crystal	symmetry	system	functional	remark	result
Fm-3m BaO(100) on Pbam Bi2Al4O9(010), fit 2	-	-	r²SCAN+rVV10 with HSE06 band edges	-	Ev(BaO) - Ev(Bi2Al4O9) 1.49 eV; Ec(BaO) - Ec(Bi2Al4O9) 0.861 eV
orthorhombic CoNi	Pmma, No. 51	-	r2SCAN	-	bulk modulus B0 224 GPa
tetragonal zirconia(001)/tetragonal calcium tungstate (001) heterojunction	-	-	r²SCAN+rVV10 with HSE06 band edges	-	Ev(ZrO2) - Ev(CaWO4) 0.0161 eV; Ec(ZrO2) - Ec(CaWO4) 0.127 eV
tetragonal indium(101) on trigonal AgScSe2(10-10)	-	-	r²SCAN+rVV10 with HSE06 band edges	this method failed a lab check: a barrier's change between two metals on one substrate	n-SBH 0.614 eV; p-SBH 0.737 eV
orthorhombic copper germanium telluride (010) on cubic barium telluride (100)	-	-	r²SCAN+rVV10 with HSE06 band edges	this method failed a lab check: a barrier's change between two metals on one substrate	n-SBH 1.05 eV; p-SBH 0.991 eV
tetragonal magnesium fluoride (100)/titanium dioxide (100) [P4_2/mnm] junction, lattice match 2	-	-	r²SCAN+rVV10	-	work of separation 2.01 J/m²; minimum distance across the interface d_min 2.03 Å; interface dipole potential 0.243 eV
cubic sodium chloride (100)/rhombohedral KErS2(10-14) heterojunction	-	-	r²SCAN+rVV10 with HSE06 band edges	4f levels left out	Ev(NaCl) - Ev(KErS2) -2.65 eV; Ec(NaCl) - Ec(KErS2) 0.835 eV
(10-10)-oriented hexagonal Ta6CoB2 surface	P-62m, No. 189	no spin	r2SCAN	-	work function φ 3.99 eV
Fm-3m NaBr(100) on I4/mmm Ba2SnO4(001)	-	-	r²SCAN+rVV10 with HSE06 band edges	-	Ev(NaBr) - Ev(Ba2SnO4) 0.0225 eV; Ec(NaBr) - Ec(Ba2SnO4) 0.938 eV
rhombohedral cadmium chloride (0001)/cubic aluminum arsenide (111)A junction	-	-	r²SCAN+rVV10	-	work of separation 0.537 J/m²; minimum distance across the interface d_min 2.16 Å; interface dipole potential 0.580 eV
trigonal silica(10-10)/rhombohedral ferric oxide (01-12) heterojunction	-	-	r²SCAN+rVV10 with HSE06 band edges	-	Ev(SiO2) - Ev(Fe2O3) -1.57 eV; Ec(SiO2) - Ec(Fe2O3) 2.85 eV
P-3m1 CaI2(0001) on P-3m1 Mg3Sb2(0001)	-	-	r²SCAN+rVV10 with HSE06 band edges	-	Ev(CaI2) - Ev(Mg3Sb2) -3.99 eV; Ec(CaI2) - Ec(Mg3Sb2) -0.226 eV
zinc(0001)/V-terminated vanadium aluminum carbide (0001) interface	-	-	r²SCAN+rVV10	-	work of separation 3.30 J/m²; W_adh (upper limit 2 × metal surface energy) 1.15 J/m²; contact angle 0 deg; interlayer distance at the interface 2.14 Å
ZrTa2B6	P6/mmm	-	r2SCAN	-	magnetization M 0.00 μ_B/atom
cubic aluminum(111)/cubic rubidium sulfide (111) junction	-	-	r²SCAN+rVV10	-	minimum distance across the interface d_min 2.45 Å; interface dipole potential 3.70 eV
trigonal titanium diselenide (0001) on hexagonal aluminum nitride (0001)A	-	-	r²SCAN+rVV10 with HSE06 band edges	this method failed a lab check: a barrier's change between two metals on one substrate	n-SBH 1.40 eV; p-SBH 4.24 eV
zirconium disulfide/phosphorene van der Waals heterostructure	-	-	r²SCAN+rVV10	unreliable, as it has next to no gap	adhesion energy 16.4 meV/Å²; van der Waals gap 3.39 Å; interface dipole energy 0.121 eV
Mn3Co4Al	Im-3m	-	r2SCAN	-	ΔHf -0.23 eV per atom
cubic zirconium trihydride	Pm-3n, No. 223	-	r2SCAN	-	first-stage gravimetric Al uptake capacity 9.5 %
F-43m InP(100) on Pm-3m KMnF3(100)	-	-	r²SCAN+rVV10 with HSE06 band edges	-	Ev(InP) - Ev(KMnF3) 1.23 eV; Ec(InP) - Ec(KMnF3) -2.46 eV
Cd2SeTe(110) with an antimony overlayer	-	-	r2SCAN	-	interfacial energy σ 0.548 J/m²
F-43m GaAs(110) on R-3m B(11-20)	-	-	r²SCAN+rVV10	-	work of separation 1.71 J/m²; minimum distance across the interface d_min 2.00 Å; interface dipole potential 0.256 eV
cubic cadmium fluoride (110)/tetragonal SrZnF4(001) junction	-	-	r²SCAN+rVV10	-	work of separation 0.905 J/m²; minimum distance across the interface d_min 2.25 Å; interface dipole potential -0.486 eV
cubic aluminum arsenide (111)B/indium monoselenide (0001) [P6_3/mmc] junction, lattice match 2	-	-	r²SCAN+rVV10	-	work of separation 0.439 J/m²; minimum distance across the interface d_min 2.49 Å; interface dipole potential 0.533 eV
cubic rubidium iodide (100)/rhombohedral RbTmO2(0001) heterojunction, lattice match 3	-	-	r²SCAN+rVV10 with HSE06 band edges	4f levels left out	Ev(RbI) - Ev(RbTmO2) -3.60 eV; Ec(RbI) - Ec(RbTmO2) -4.11 eV
cubic rubidium fluoride (100)/tetragonal hafnium oxide (100) junction, lattice match 2	-	-	r²SCAN+rVV10	-	work of separation 0.925 J/m²; minimum distance across the interface d_min 2.10 Å; interface dipole potential -2.73 eV
R-3c AlF3(01-12) on P42/mcm AgTaF6(001)	-	-	r²SCAN+rVV10 with HSE06 band edges	-	Ev(AlF3) - Ev(AgTaF6) -3.40 eV; Ec(AlF3) - Ec(AgTaF6) 2.15 eV
Fm-3m Cu(100) on I41md NbP(103), fit 3	-	-	r²SCAN+rVV10	-	work of separation 2.82 J/m²; minimum distance across the interface d_min 2.21 Å; interfacial contact potential -0.420 eV
rhombohedral aluminum fluoride (0001)/rhombohedral Y6WO12(10-11) heterojunction	-	-	r²SCAN+rVV10 with HSE06 band edges	-	Ev(AlF3) - Ev(Y6WO12) -3.61 eV; Ec(AlF3) - Ec(Y6WO12) 2.72 eV
1L-MoSe2 on a palladium ditelluride electrode	-	-	r²SCAN+rVV10 with HSE06 band edges	this method failed a lab check: a barrier's change between two contacts, against spectra	n-SBH 0.916 eV; p-SBH 0.889 eV
Fm-3m SrO(100) on P-3m1 Hf2N2S(01-11)	-	-	r²SCAN+rVV10	-	work of separation 0.912 J/m²; minimum distance across the interface d_min 2.12 Å; interface dipole potential -2.17 eV
tetragonal Be5Zn7P8	P-4m2, No. 115	-	r2SCAN	-	decomposition energy (negative if stable) 37 meV per atom